HSE06 hybrid DFT gives a two-dimensional (2D) nanosheet of Cd$_2$PCl (remark: doubtful) an ionization energy of 4.9 eV. HSE06 hybrid DFT predicts that a two-dimensional (2D) nanosheet of MoSe$_2$ has an ionization energy of 5.7 eV.